r2SCAN run on ordered Cs0.75Rb1.25O [No. 8], ordered, space group Cm, 58% unlike pairs (remark: doubtful: it includes the strain energy of another functional's geometry) finished: formation energy = -1.08 eV/atom
MACE-MPA-0+D3(BJ) (machine-learned potential) run on In3Ga4As3Sb4 [R3m] finished: formation energy = -0.13 eV/atom
WC run on ScGa2AlO6 (scandium gallium aluminum oxide) [No. 146] (remark: doubtful: it includes the strain energy of another functional's geometry) finished: formation energy = -2.60 eV/atom
revPBE run on Mg2LaTaO6 (magnesium lanthanum tantalum oxide) [No. 12] (remark: doubtful: it includes the strain energy of another functional's geometry) finished: formation energy = -2.72 eV/atom
SCAN run on Mg3S2Se [Cm] (remark: doubtful: it includes the strain energy of another functional's geometry) finished: formation energy = -1.59 eV/atom
PET-MAD-S 1.6 (machine-learned potential) run on VW2Ge3Si3 [No. 8] finished: formation energy = -0.12 eV/atom
PBE run on RuCo2Si6 (ruthenium cobalt silicide) [No. 71] finished: formation energy = -0.39 eV/atom
r2SCAN run on TaSi2CGe2 [No. 156] (remark: doubtful: it includes the strain energy of another functional's geometry) finished: formation energy = 0.34 eV/atom
rev-vdW-DF2 run on GeBi3SbS7 [No. 156] finished: formation energy = -0.42 eV/atom
r2SCAN+rVV10 run on Fe3CoB4 [Pm] (remark: doubtful: it includes the strain energy of another functional's geometry) finished: formation energy = -0.24 eV/atom
PBEsol run on FeNi intermetallic [No. 221] finished: formation energy = 0.10 eV/atom
PBE+D3 run on HgSiO3 [No. 155] finished: formation energy = -1.42 eV/atom
PBE run on Fe2Co3Ni3 intermetallic [No. 47] finished: formation energy = -0.05 eV/atom
PBE run on CsAgO (cesium silver oxide) [No. 139], I4/mmm symmetry prior to optimization finished: formation energy = -0.78 eV/atom
PBE run on CsAlH4 [Cmc21] finished: formation energy = -0.16 eV/atom [experiment: CsAlH4 (phase not stated): formation enthalpy -164.8 kJ/mol (single crystal)]
PBE+D3(BJ) run on ReMoS2Se2 [No. 156] finished: formation energy = -0.54 eV/atom
PBE run on Sr2HfZrO6 [Amm2] finished: formation energy = -3.33 eV/atom
LDA run on BaCa2Bi2 intermetallic [No. 164] finished: formation energy = -0.98 eV/atom
LDA run on Zn3InGaO6 (zinc indium gallium oxide) [No. 160] finished: formation energy = -2.01 eV/atom
PBE run on LaLuTi2O6 (lanthanum lutetium titanium oxide) [No. 123] finished: formation energy = -3.03 eV/atom
rVV10 run on MoTaTe4 (molybdenum tantalum telluride) [No. 187] finished: formation energy = -0.20 eV/atom
PW91 run on PtPdBr8 [Imm2] (remark: doubtful: it includes the strain energy of another functional's geometry) finished: formation energy = -0.26 eV/atom
PBE run on HfNiSi2 (hafnium nickel silicide) [No. 123] (remark: doubtful: it includes the strain energy of another functional's geometry) finished: formation energy = -0.44 eV/atom
PBEsol run on InTaN2O [No. 12] finished: formation energy = -1.00 eV/atom